Simulation summary

HSE06 hybrid DFT run on wurtzite gallium nitride, Ni at an interstitial site, charge +2, spin 1, about C3v symmetry, nucleus: Ga with 4 N at 1.93 to 2.01 Å, 4.07 Å from the atom with the most spin, mean of 3 alike (remark: the isotropic part lacks core polarization) finished: isotropic ⁶⁹Ga hyperfine coupling a = 30.4 MHz, axial ⁶⁹Ga hyperfine coupling b (A∥ = a + 2b) = 4.02 MHz